First-principles data

At the r2SCAN+rVV10 with HSE06 band edges level, a manganese titanate (011̄2)/trigonal silica(101̄0) junction shows a band offset VBM(film) − VBM(substrate) of 2.63 eV and a band offset CBM(film) − CBM(substrate) of -1.87 eV.

At the r2SCAN+rVV10 with HSE06 band edges level, a zinc telluride (110)/lanthanum yttrium oxide (100) junction, coincidence cell 2 shows a band offset VBM(film) − VBM(substrate) of 2.33 eV and a band offset CBM(film) − CBM(substrate) of -1.99 eV.

At the r2SCAN+rVV10 with HSE06 band edges level, P63mc GaN(10-10) on Fm-3m RbI(100) shows a band offset VBM(film) − VBM(substrate) of 0.904 eV and a band offset CBM(film) − CBM(substrate) of -0.502 eV.

As measured, the interface of Si with Si3N4 (amorphous) has a valence band offset of 1.5 eV (Si's edge is the higher, film, approximate value) and a conduction band offset of 2.1 eV (Si3N4's edge is the higher, film, approximate). According to r2SCAN+rVV10 with HSE06 band edges, a silicon(100)/hexagonal silicon nitride (101̄0) junction, coincidence cell 2 has a band offset VBM(film) − VBM(substrate) of 2.29 eV and a band offset CBM(film) − CBM(substrate) of -2.39 eV.

According to r2SCAN+rVV10 with HSE06 band edges, a thorium disulfide (001)/silver zinc tin sulfide (110) junction has a band offset VBM(film) − VBM(substrate) of 0.139 eV and a band offset CBM(film) − CBM(substrate) of 0.462 eV.

When the interface of SrZrO3 with SrTiO3 is measured, the valence band offset is 0.5 eV (SrTiO3's edge is the higher). According to r2SCAN+rVV10 with HSE06 band edges, Pnma SrZrO3(010) on Pm-3m SrTiO3(110) has a band offset VBM(film) − VBM(substrate) of -0.0209 eV and a band offset CBM(film) − CBM(substrate) of 1.95 eV.

At the r2SCAN+rVV10 with HSE06 band edges level, a KYS₂(0001)/RbLuS₂(0001) junction, coincidence cell 3 shows a band offset VBM(film) − VBM(substrate) of -0.128 eV and a band offset CBM(film) − CBM(substrate) of -0.109 eV.

At the r2SCAN+rVV10 with HSE06 band edges level, a sodium chloride (100)/magnesium dititanate (001) junction shows a band offset VBM(film) − VBM(substrate) of -1.22 eV and a band offset CBM(film) − CBM(substrate) of 1.02 eV.

At the r2SCAN+rVV10 with HSE06 band edges level, an indium phosphide (100)/tellurium(101̄0) junction shows a band offset VBM(film) − VBM(substrate) of -1.30 eV and a band offset CBM(film) − CBM(substrate) of -0.325 eV.

At the r2SCAN+rVV10 with HSE06 band edges level, an aluminum phosphide (100)/copper zinc germanium selenide (001) junction shows a band offset VBM(film) − VBM(substrate) of 0.180 eV and a band offset CBM(film) − CBM(substrate) of 1.65 eV.

At the r2SCAN+rVV10 with HSE06 band edges level, Fm-3m KF(100) on P21 HfZrO4(001) [ferroelectric hafnia (100)] shows a band offset VBM(film) − VBM(substrate) of -1.88 eV and a band offset CBM(film) − CBM(substrate) of 0.804 eV.

According to r2SCAN+rVV10 with HSE06 band edges, a calcium molybdate (001)/Zr₃GeO₈(001) junction has a band offset VBM(film) − VBM(substrate) of -0.335 eV and a band offset CBM(film) − CBM(substrate) of -1.23 eV.